Calculated properties

RPBE on r2SCAN geometries gives La migration by the vacancy mechanism in Ag (Fm-3m) (on Ag's site, paired with a vacancy of Ag) (remark: not checked against measurements) a migration barrier (in all three dimensions) of 0.45 eV, a top of the highest hop in which the guest moves (above the lowest guest-vacancy pair) of 0.12 eV and a solute-vacancy binding energy (positive if they attract) of 0.28 eV.
r2SCAN gives beryllium telluride (BeTe) (F-43m, cubic) (in tension along [100], other stresses relaxed) a true tensile stress (at 15% tensile strain) of 12.4 GPa, a true tensile stress (at 17.5% tensile strain) of 14.3 GPa, a true tensile stress (at 20% tensile strain) of 16.1 GPa, a true tensile stress (at 22.5% tensile strain) of 17.7 GPa, a true tensile stress (at 25% tensile strain) of 19.2 GPa and a true tensile stress (at 27.5% tensile strain) of 20.5 GPa.
HSE06-D3(BJ)//r2SCAN+rVV10 with a CCSD(T) cluster correction predicts that the reaction N-SiH2(NHtBu)* + H → N-SiH(NHtBu)* + H2 (hydrogen abstraction by a radical; following N-H* + SiH2(NHtBu)2 → N-SiH2(NHtBu)* + tBuNH2; the grafted Si is bonded to one NH of the surface) on β-Si3N4(0001) surface with 6.0 NH2/nm² and 6.0 NH/nm² (1.50 nm² cell) (remark: not checked against measurements; no other adsorption site was searched) has an adsorption energy before reaction (negative if bound) of -0.04 eV.
HSE06 ΔSCF predicts that a C atom (bonded to 3 Si at 1.80 to 1.85 Å; 1.6 Å from the defect's centre; 0.9 Å into the 4H-SiC from the interface at the C face (000-1) of 4H-SiC) at interstitial H (charge -1; 0.5 Å into the amorphous SiO2 from the interface at the C face (000-1) of 4H-SiC) in a stack of nitrided SiO2 layer on the basal faces of 4H-SiC (remark: atoms' shifts narrowly missed their lab check; one small model of the interface; its carriers may lie in a trap of the stack's own; the H stays a proton, with its electrons on the stack's own atoms) has a core-level C 1s binding-energy shift (relative to the mean line inside the 4H-SiC without the defect) of -1.49 eV.